Ta-terminated rock-salt TaN(111) / CsCl-type RuAl(110) junction, listed from the bottom up, matched at 12:8 surface cells, strained by up to 2.2%, each crystal's close-packed rows turned from the last one's by 8°; r²SCAN (remark: this method missed its lab check; an idealized interface; it has moments that may be an artifact); adhesion work Wa of RuAl on underlying TaN 5.17 J m-2
(001) silicon with HfO2 over an interlayer of SiO2, Si atom (bonded to 1 H at 1.49 Å, 2 O at 1.62 to 1.63 Å and 1 Si at 2.37 Å; bonded to the added H; 0.1 Å into the Si from the Si/SiO2 interface at the channel's upper face) at interstitial H (charge 0; spin moment 1 μB; 0.2 Å into the Si from the Si/SiO2 interface at the channel's upper face) in a stack; PBEsol ΔSCF on HSE06 geometries (remark: atoms' shifts narrowly missed their lab check; one small model of the interface; the mean of any spin-split line; the frozen core made Si's shifts 12% too large in test molecules); Si 2p core-level shift relative to the mean binding energy inside defect-free Si 1.77 eV
reaction [PbCl(H2O)3]⁺ + Cl⁻ ⇌ [PbCl2(H2O)] + 2 H2O in aqueous solution; ωB97M-V/SMD//B3LYP-D4 with no outer waters (remark: this method missed its lab check; the method's mean absolute error on like measurements is 8.1 log units); log10 of the association constant at 25 °C 8.6; ΔG° of reaction at 25 °C -49.0 kJ mol⁻¹
CuAu-ordered Ga0.5Al0.5As [P-4m2, tetragonal], Mn_Ga defect, an ordered alloy, with the pure elements as reservoirs; rev-vdW-DF2 with HSE06 band edges (remark: not checked against measurements); defect formation energy with EF halfway between the VBM and CBM 1.12 eV; preferred defect charge q with the electron chemical potential at mid-gap -1 e
amorphous HfO2 film surface with an areal OH density of 6.7/nm², reaction O-H* + HfCl4 → O-HfCl3* + HCl at a full inhibitor layer of acetic acid (bound by AcOH + OH* → C2H3O2* + H2O; 6.7 per nm²), less one molecule per cell,, 1.19 nm² cell; HSE06-D3(BJ)//r²SCAN+rVV10 (remark: not checked against measurements; one patch of a glass that a learned potential made); E(separated products) − E(separated reactants) -1.16 eV
gaseous Ru(O)H2, name: dihydridooxoruthenium; PBE0-D3(BJ)//ωB97X-D3(BJ) (remark: the singlet is spin-contaminated, so the true gap is probably about twice this); singlet–triplet electronic energy gap (ES − ET) 0.28 eV
formation of the VO⁺/NH2⁻ ion pair in electron collisions with free VO(NH2) molecules; B2GP-PLYP-D3(BJ)//ωB97X-D3(BJ) (remark: not checked against measurements); thermochemical reaction threshold ΔE(0 K) 9.87 eV
beta-Si3N4, Ta_i defect, charge 0, spin 1/2, about S6 symmetry, nucleus: Si with 4 N at 1.73 to 1.75 Å, 3.48 Å from the atom with the most spin, mean of 6 alike; PBEsol on HSE06 geometries (remark: the isotropic part lacks core polarization); isotropic ²⁹Si hyperfine parameter A_iso -0.55 MHz; silicon-29 dipolar hyperfine coupling constant (A∥ − A_iso)/2 -0.37 MHz
the reaction cyclo[CH2CHCHCHCHCH]* → C6H6* + H* on Ir(211); RPBE//rev-vdW-DF2; barrier height from the adsorbed reactant to the transition state 0.70 eV
vacancy-compensated Y-doped Hf0.5Zr0.5O2 (monoclinic, P21/c) with 6.25% Y on cation sites and 1.56% vacancies on O sites, clamped to the polar phase's (111) plane at +2% biaxial strain, in its own lowest orientation, one quasi-random Hf15Zr15Y2O63 cell; HSE06 on r²SCAN+rVV10 geometries (remark: not checked against measurements); computed Eg (counting any defect levels) 5.2 eV
ReBr3 → ReBr2 + Br (gas phase); PBE0-D3(BJ)//ωB97X-D3(BJ) (remark: not checked against measurements); D_0 2.79 eV
α-Ti, V_Ti–Mg_Ti center, in the lowest form on its migration path; RPBE; solute local moment 0.0 μ_B; change in total magnetic moment due to the defect 0.0 μ_B
HfI⁺ + I dissociation pathway of isolated HfI2⁺; ωB97M-V//ωB97X-D3(BJ) (remark: not checked against measurements; includes a large, rough spin-orbit shift; spin-contaminated); E_diss at 0 K 3.14 eV
Rh/Rh(111), single adatom at an A-type step with alternating Rh and Ti edge atoms; transition-state theory on PBEsol (remark: the same calculation in r2SCAN+rVV10 missed its lab check on barriers; the added element's arrangement is assumed); hopping rate per path along the step edge, at its foot, at 25 °C 0.015 s⁻¹; hopping rate per path along the step edge, at its foot, at 100 °C 12 s⁻¹; hopping rate per path along the step edge, at its foot, at 250 °C 24000 s⁻¹; hopping rate per path along the step edge, at its foot, at 400 °C 1.6e+06 s⁻¹
adsorbate-free Ru (0001) facet, surface Ru atom (bonded to H and 9 Ru; level with the adsorbate-free surface's top heavy atom; one of 4 alike) beside reacted SiH2Cl2 (split into Cl2Si (on Ru) and 2 × H (on Ru)), coverage 0.99 per nm²; r²SCAN on r²SCAN+rVV10 geometries (remark: other products may be lower); ground-state partial charge on Ru from Bader analysis 0.02 e; net Bader charge of the core-ionized ruthenium atom, core-hole charge included -0.26 e
bare Si(100) slab with p(2×2) dimer buckling, In atom (bonded to 3 C, and to Si of the surface) of intact adsorbed InMe3, coverage 0.85 per nm²; r²SCAN on r²SCAN+rVV10 geometries (remark: at best metastable, as a reacted form is lower); ground-state partial charge on In from Bader analysis 1.11 e; net Bader charge of the core-ionized indium atom, core-hole charge included 1.39 e; change in adsorbate Bader electron population from the ground state to the core-hole state (overestimates electron transfer) 0.33
Si vacancy near the HfO2/Si(001) interface, 8.5 Å into the Si from interface 1, the upper (001) face of Si against HfO2, at a site bonded to 4 Si; HISS (remark: one site in one model; the defect moves or rebonds away from this site; not converged with the cell's size; the same calculation in HSE06 missed its lab check); Hubbard U of the defect level, U_eff, with q = 0 as the middle charge state 0.19 eV; Hubbard U of the defect level, U_eff, with q = -1 as the middle charge state 0.61 eV
clean TiN(100), pyrrole adsorbed, 1.16 nm² cell; r²SCAN+rVV10; change in surface dipole moment per simulation cell upon adsorption (positive when its positive end faces outward) 0.22 e Å; change in work function upon adsorption -0.35 eV; zero-point correction to the adsorption energy, ΔE_ZPE 0.03 eV; harmonic ΔS of adsorption at 250 °C and 1 bar -151 J/(mol K)
the gas-phase dissociative electron attachment e⁻ + WF4(NH2) → WF4 + NH2⁻; r²SCAN-D4//ωB97X-D3(BJ) (remark: not checked against measurements); thermochemical reaction threshold ΔE(0 K) 3.14 eV
a shorted capacitor of wurtzite Al0.67Sc0.33N (0001) between Ti-ended TiN(111) electrodes, 8 cation planes thick, ordered alloy with zigzag chains of the rarer cation, at +2% biaxial strain, rock-salt TiN strained to fit the film, abrupt single-domain model; TASK on r²SCAN+rVV10 geometries (remark: the same calculation in HSE06 missed its lab check); electron barrier Φe at the interface with negative bound polarization charge 0.66 eV; n-type Schottky barrier with polarisation pointing towards the interface 1.83 eV; p-type Schottky barrier with polarisation pointing away from the interface 3.00 eV; hole Schottky barrier height with polarization pointing toward the interface 1.83 eV
dissociative electron attachment to gas-phase SnH2(SiH3) forming SiH3⁻ and SnH2; PBE0-D3(BJ)//ωB97X-D3(BJ) (remark: not checked against measurements); thermochemical reaction threshold ΔE(0 K) 0.48 eV
hydroxylated (101) surface of α-cristobalite SiO2, 4.9 OH nm⁻², all single silanols, reaction O-HfCl3* + H2O + H2O → O-HfCl2(OH)* + HCl + H2O (co-reactant's ligand exchange; following O-H* + HfCl4 → O-HfCl3* + HCl; the grafted Hf is bonded to one O and one OH of the surface), 1.63 nm² cell; r²SCAN+rVV10 (remark: the saddle may be that of another motion); transition-state interatomic distance of the H–O bond made in the reaction 1.03 Å; transition-state interatomic distance of the H–Cl bond made in the reaction 1.62 Å; transition-state interatomic distance of the Hf–O bond made in the reaction 2.00 Å; TS bond length of the shorter of the two O–H bonds that are cleaved 1.15 Å; R(O-H) in the transition-state geometry, longer of the two bonds broken 1.51 Å; TS bond length of the Hf–Cl bond that is cleaved 4.00 Å
Pca2₁ HfO2 with 3.12% Mg on cation sites, compensated by vacancies on 1.56% of O sites, (001) film at +2% biaxial strain, one quasi-random Hf31MgO63 cell; r²SCAN+rVV10; effective coordination number around Mg 5.1; mean interatomic distance from Mg to its bonded neighbors 2.094 Å; effective coordination number around Hf 6.6; mean interatomic distance from Hf to its bonded neighbors 2.139 Å; effective coordination number around O 3.4; mean interatomic distance from O to its bonded neighbors 2.138 Å
amorphous Ta2O5 film surface with an areal OH density of 4.7/nm², HfCl4 adsorbed on a full inhibitor layer of bis(dimethylamino)dimethylsilane (bound by SiMe2(NMe2)2 + H* → SiC4H12N* + C2H7N; 3.1 per nm²), 1.27 nm² cell; r²SCAN+rVV10 (remark: not checked against measurements; one patch of a glass that a learned potential made; the slab has a lower form); adsorption energy for molecular (undissociated) adsorption, negative if favourable -0.44 eV